## TaOI2 (C2/m)
r²SCAN+rVV10 results
computed least direct gap with spin-orbit coupling: 1.18 eV

## BaLaAuTe<sub>3</sub> (Cmcm)
r²SCAN+rVV10 results
computed least direct gap with spin-orbit coupling: 1.22 eV

## Cu<sub>2</sub>HgO<sub>4</sub> (I4<sub>1</sub>/amd)
r2SCAN results
computed least direct gap with spin-orbit coupling: 1.12 eV

## Pb3SnTe4 (Pmn21)
r²SCAN+rVV10 results
computed least direct gap with spin-orbit coupling: 0.65 eV

## I6 Na2 Ti1 (P2₁/c)
r²SCAN+rVV10 results
computed least direct gap with spin-orbit coupling: 0.77 eV

## Te<sub>2</sub>SeO<sub>7</sub> (Pmn2<sub>1</sub>)
r²SCAN+rVV10 results
computed least direct gap with spin-orbit coupling: 3.73 eV

## tin disulfide (Fd-3m)
r2SCAN results
computed least direct gap with spin-orbit coupling: 1.60 eV
observed: SnS2 (CdI2 type, P-3m1): smallest direct gap = 2.88 eV (single crystal, forbidden direct transitions, optical absorption)

## Ag<sub>2</sub>HgSiTe<sub>2</sub>Se<sub>2</sub> (C2)
r²SCAN+rVV10 results
computed least direct gap with spin-orbit coupling: 0.46 eV

## ScGaTeO<sub>6</sub> (P-31c)
r2SCAN results
computed least direct gap with spin-orbit coupling: 4.07 eV

## ScSb<sub>3</sub>S<sub>6</sub> (P2<sub>1</sub>/m)
r²SCAN+rVV10 results
computed least direct gap with spin-orbit coupling: 0.94 eV

## Ba<sub>2</sub>LaSbO<sub>6</sub> (Pn-3)
r2SCAN results
computed least direct gap with spin-orbit coupling: 4.93 eV

## Ga<sub>2</sub>SnGeS<sub>6</sub> (Fdd2)
r²SCAN+rVV10 results
computed least direct gap with spin-orbit coupling: 1.51 eV